Calculated properties

At the r2SCAN meta-GGA level, Rh (fcc) sigma-9 (114)[11̄0] symmetric tilt boundary containing F (substituting for Rh 2.2 Å from the boundary plane, one solute atom per 1.23 nm²) (remark: this method missed its lab check) shows an impurity segregation energy with respect to the substitutional position in bulk Rh (negative = attractive) of -0.66 eV.